Task: estimate the DFT (r2SCAN) result for Ba₆SSe₃Te₂ (C2/m, #12) (remark: doubtful).
Answer: electron effective mass 0.41 m_e

Q: What does DFT (PBEsol) give for Ca₄ZnS₅ (R-3m, #166)?
A: The electron effective mass is 0.46 m_e.

Q: What does GLLB-SC give for a sheet of GeBiSbSe₄?
A: The electron effective mass is 0.14 m_e.

Q: What does DFT (r2SCAN) give for ordered MgMo₀.₇₅W₀.₂₅N₂ (Imm2, #44) ((001) biaxial strain, ε = -1%)?
A: The electron effective mass is 0.60 m_e.

Q: What does HLE17 give for C₄H₁₂I₄N₂ (P-1, #2) (remark: doubtful)?
A: The electron effective mass is 2.57 m_e.

Task: estimate the hybrid DFT (HSE06) result for MgLa2SiO6 (R-3) (-2.4% biaxial strain in the (0001) plane).
Answer: electron effective mass 0.56 m_e

Q: What does DFT (r2SCAN) give for CsAgO₂ (Cmcm, #63) (remark: doubtful)?
A: The electron effective mass is 1.77 m_e.

Q: What does OFR2 give for cadmium silicon phosphide (I-42d, #122) ((001) biaxial strain, ε = +0.75%)?
A: The electron effective mass is 0.36 m_e.